Within DFT (LDA), the (100) face of Ti2ZnAl3 (Cmmm, No. 65) (7.7 Å thick film) is found to have a work function of 3.92 eV.

Within DFT (r2SCAN), the (110) face of Sc5RuPd4 (P4/mmm, No. 123) (6.9 Å thick film) is found to have a work function of 3.81 eV.

In8As7Sb (P-4m2) was studied in PBE0, where its calculated widest gap near the Fermi level equals 0.708 eV and its calculated gap between filled and empty levels equals 0.708 eV.

A (100) thin film of InGa3 (approximately 8 Å in thickness, {110}-oriented in the parent tetragonal frame, tin in place of the outermost gallium) was studied in DFT-PBEsol, where its density of states within about 0.2 eV of the Fermi level equals 0.475 states/eV per atom.

Within DFT (LDA), ScHfPd6 (P63/mmc, No. 194) is found to have a density of states within about 0.4 eV of the Fermi level of 0.486 states/eV per atom.

Within DFT (r2SCAN), the (001) face of Sr2Ag (C2/m, No. 12) (15.0 Å thick film) is found to have a work function of 2.53 eV.

Within hybrid DFT (HSE06), Si2GeSn (R-3m, No. 166) is found to have a density of states within about 0.4 eV of the Fermi level of 0.020 states/eV per atom.

The point defect Pb_Nb in Nb3Al2C (P4132, No. 213) (1 in every 24 substituted) was studied in DFT (r2SCAN), where its lattice constant a equals 7.121 Å, its mean distance from the doped site to its 2 nearest neighbours equals 2.466 Å and its change in volume per atom equals 1.076 %.

The (110) face of YLuS3 (Cmcm, No. 63) (7.1 Å thick film) was studied in DFT (r2SCAN), where its ionization energy equals 5.67 eV.

Rb4TeSSe4 (Cm, No. 8) was studied in DFT-PBEsol, where its bulk modulus equals 16 GPa.

The (001) face of Zr2CoGe (P21/m, No. 11) (20.6 Å thick film) was studied in SOGGA (remark: doubtful: it includes the strain energy of another functional's geometry), where its surface energy equals 1.97 J/m2.

Within OFR2, the point defect V_P[0] (site 2 of 2) in Al6P2As3Sb (Pmm2, No. 25) (24-site supercell, all Δμ = 0 relative to the elemental phases) (remark: doubtful: it includes the strain energy of another functional's geometry) is found to have a formation energy of 4.13 eV.

Within DFT (r2SCAN), the (110) face of CsUAuTe3 (Cmcm, No. 63) (12.5 Å thick film) is found to have a largest spin moment on one atom of 2.264 μB.

Within DFT (r2SCAN), the point defect Fe_Co in CoV (Pm-3m, No. 221) (1 in every 16 substituted) is found to have a density of states within about 0.4 eV of the Fermi level of 0.711 states/eV per atom, a spin polarisation near the Fermi level of 72.28 %, a net spin moment of the cell of 30.51 μB and a largest spin moment on one atom of 1.652 μB.

V4AgTe8 (F-43m, No. 216) was studied in DFT-PBEsol, where its density of states within about 0.4 eV of the Fermi level equals 0.571 states/eV per atom, its spin polarisation near the Fermi level equals 19.42 %, its shear modulus (Hill average) equals 17.54 GPa, its Young's modulus (Hill average) equals 47.52 GPa, its elastic constant C11 equals 78.28 GPa and its elastic constant C12 equals 42.66 GPa.

Within DFT (r2SCAN), Zn substituting for Mg in MgCu5 (P6/mmm) (1 in 6) is found to have a lattice constant a of 4.792 Å, a lattice constant c of 4.072 Å, a mean distance from the doped site to its 6 nearest neighbours of 2.655 Å and a change in volume per atom of -0.512 %.